Simulation summary

* BiTe in F4̄3m: DFT (LDA) energy relative to the rocksalt structure 360.4 meV/atom
* NOSb in Cc: MACE-MPA-0 (machine-learned potential) bulk modulus 30 GPa
* In4AuSb5 in R-3m: PET-MAD-S 1.6 (machine-learned potential) formation energy -0.03 eV/atom
* Li2CdSTe in P3m1, +3% biaxial strain in the (0001) plane: WC mean electron effective mass 0.15 m_e
* Se₆SnTaZr in Cm: optPBE-vdW volume 26.4 Å³/atom
* B₇N₅P₂ in R3m, under biaxial strain of +0.75% in the (112̄0) plane: DFT-r2SCAN volume 7.5 Å³/atom
* Ta₅W₂ in R3̄m: DFT-r2SCAN volume 17.3 Å³/atom
* BaLaMg₂Mn in P4/mmm: SevenNet-l3i5 (machine-learned potential) lowest optical phonon at the zone centre (negative if imaginary) -92.95 cm⁻¹
* Al₅AsN₃P in R3m, at 15 gigapascals: DFT-HSE06 density of states within about 0.2 eV of the Fermi level 0.105 states/eV per atom
* B₆Ti₅ in Cmmm: MACE-MPA-0 (machine-learned potential) volume 9.9 Å³/atom
* CdO₆Sr₂U in Fm3̄m: DFT-HSE06 (remark: doubtful) hole mass (harmonic mean over directions) 1.032 m_e
* S₈Sn₂TaZr in P2/m, under biaxial strain of -1.2% in the (100) plane: SCAN+rVV10 density of states within about 0.4 eV of the Fermi level 0.190 states/eV per atom, energy relative to the unstrained cell 2.519 meV/atom, mean in-plane stress, positive in tension -1.113 GPa